First-principles data

With optPBE-vdW, we obtain for tetragonal Rb₂PdH₂ (I4/mmm, tetragonal) (remark: doubtful: it includes the strain energy of another functional's geometry) a formation energy from the elements of -0.30 eV per atom.

Calculations on orthorhombic TaMoS₃Se (Pmc2₁, orthorhombic) with r²SCAN+D3(BJ) yield a formation energy from the elements of -1.09 eV per atom.

Calculations on monoclinic Cs₂K₂OsO₄ (C2/m, monoclinic) with HSE yield a formation energy from the elements of -1.23 eV per atom.

Calculations on Sc3FeC4 (Immm) with r²SCAN yield a formation energy from the elements of -0.57 eV per atom.

Calculations on trigonal Mg₄Rh₂Ag₃ (P3̄m1, trigonal) with r²SCAN+rVV10 (remark: doubtful: it includes the strain energy of another functional's geometry) yield a formation energy from the elements of -0.28 eV per atom.

With r²SCAN+rVV10, we obtain for orthorhombic Ca₃Zn (Pnma, orthorhombic) a formation energy from the elements of -0.11 eV per atom.

Calculations on LiBaSr3Bi3O12 (R-3m) with r²SCAN yield a formation energy from the elements of -1.98 eV per atom.

Calculations on tetragonal ordered Ba₀.₅Sr₀.₅Se₀.₇₅Te₀.₂₅ (I4/mmm, tetragonal) with PET-OMAD-S (machine-learned potential) yield a formation energy from the elements of -1.92 eV per atom.

With GGA-PBEsol, we obtain for La3GeS2 (Immm) a formation energy from the elements of -1.80 eV per atom.

With PBEsol+D3(BJ), we obtain for monoclinic LaBiO₄ (P2₁/c, monoclinic) (remark: doubtful: it includes the strain energy of another functional's geometry) a formation energy from the elements of -2.14 eV per atom.

With GGA-PBEsol, we obtain for orthorhombic YBiO₂Se (Cmcm, orthorhombic) a formation energy from the elements of -2.07 eV per atom.

Calculations on orthorhombic zinc metasilicate (Pnma, orthorhombic) with SevenNet-0 (machine-learned potential) yield a formation energy from the elements of -2.02 eV per atom. In experiments on ZnSiO3 (phase not stated), the formation enthalpy is -1260 kJ/mol (298 K).

Calculations on TlAgSnFCl5 (Imm2) with r²SCAN yield a formation energy from the elements of -1.22 eV per atom.

Calculations on orthorhombic Ag₃BrI₂ (Imm2, orthorhombic) with PET-OMAD-S (machine-learned potential) yield a formation energy from the elements of -0.32 eV per atom.

Calculations on monoclinic Ca₂MnBr₆ (C2/m, monoclinic) with rVV10 yield a formation energy from the elements of -1.88 eV per atom.

Calculations on a sheet of Mn2SSe2 (R-3m) (1 layer) with HSE (remark: doubtful: it includes the strain energy of another functional's geometry) yield a formation energy from the elements of -0.71 eV per atom.